compound  space group  theory  magnetic moment per atom [μB per atom]
Na5Ce3Se8  R-3m  r2SCAN+rVV10  0.06
rhombohedral MnTi₃(PO₄)₆  No. 146  r2SCAN+U  0.15
monoclinic Tl₂AgUBr₈  No. 10  r2SCAN+U  0.00
orthorhombic MnCo₆Al₅  No. 65  r²SCAN  0.00
trigonal Ac₃CoMn₂O₉  No. 164  r2SCAN+U  0.67
monoclinic Tl₃Cu₂CrF₉  No. 12  r2SCAN+U  0.27
rhombohedral Li₃AgU₃Se₈  No. 166  r²SCAN  0.00
Ti3NbZn4  Pmmm  r²SCAN  0.00
tetragonal BaFeZnGa₂  No. 123  r²SCAN  0.00
trigonal NaMnMoF₆  No. 163  r2SCAN+U  0.89
tetragonal Cs₂CaEuBi₂  No. 115  r2SCAN+rVV10  0.00
monoclinic Co₂PdBr₆  No. 15  r2SCAN+U+rVV10  0.00